{"formula": "gaseous HfCl(NMe2)3", "case": "name: chlorotris(dimethylamido)hafnium", "xc": "r²SCAN-D4//ωB97X-D3(BJ)", "remark": "not checked against measurements", "VIE [eV]": 7.49, "adiabatic ionization potential [eV]": 7.12}
{"formula": "amorphous SiO2 with 4.1×10¹⁴ OH/cm²", "case": "pentakis(dimethylamido)tantalum adsorbed on a full inhibitor layer of (dimethylamino)trimethylsilane (bound by SiMe3(NMe2) + H* → SiC3H9* + C2H7N; 2.8 per nm²), less one molecule per cell,, supercell area of 1.45 nm²", "xc": "r²SCAN+rVV10", "remark": "not checked against measurements; one patch of a glass that a learned potential made; the slab has a lower form", "adsorption energy of the intact molecule, negative when bound [eV]": -0.70}